DFT results

- Ba3TiO5 in I4/mcm: DFT (PBE) formation energy -2.9 eV/atom
- Nb₃Co₄Al₅ in Pm: optB88-vdW (remark: doubtful: it includes the strain energy of another functional's geometry) formation energy -0.3 eV/atom
- ordered Ge₁.₅Sn₁.₅N₄ in P6̄: DFT (r2SCAN) formation energy 0.1 eV/atom
- ordered Ga₀.₂₅Al₀.₇₅P₀.₅Sb₀.₅ in R3m: DFT (PBE) formation energy -0.3 eV/atom
- TaFeP in Pnma: DFT (PBEsol) (remark: doubtful: it includes the strain energy of another functional's geometry) formation energy -1.0 eV/atom
- W₂MoGeSi₅ in Cm: MACE-MPA-0 (machine-learned potential) formation energy -0.3 eV/atom
- ordered CaSi₁.₂₅Ge₀.₇₅ in R3m: DFT (PBEsol) formation energy -0.4 eV/atom
- calcium diantimonide (CaSb₂) in Cmcm: MACE-MPA-0 (machine-learned potential) formation energy -0.6 eV/atom
- KHg₂ in Imma: DFT (PBEsol) formation energy -0.3 eV/atom [lab value: formation enthalpy = -20 kcal/mol (298 K)]
- corundum-type In2O3 in R-3c: SCAN (remark: doubtful: it includes the strain energy of another functional's geometry) formation energy -1.9 eV/atom [lab value: formation enthalpy = -925.92 kJ/mol, or -1.9193 eV/atom (α, 298 K)]
- AlB₂N₃, sheet: revPBE+D3(BJ) formation energy -0.9 eV/atom
- PtSeTe in P3m1: PET-MAD-S 1.6 (machine-learned potential) (remark: doubtful: it includes the strain energy of another functional's geometry) formation energy -0.4 eV/atom
- Sc₃CoC₄ in Immm: DFT (PBEsol) formation energy -0.6 eV/atom
- Sc2AlN3 in Cmcm: DFT (PBE) (remark: doubtful: it includes the strain energy of another functional's geometry) formation energy -1.5 eV/atom
- Li₄PH in I4₁/a: DFT (PBEsol) formation energy -0.5 eV/atom
- Sb₂Ge₃O₉ in P6₃/m: MACE-MPA-0+D3(BJ) (machine-learned potential) formation energy -1.7 eV/atom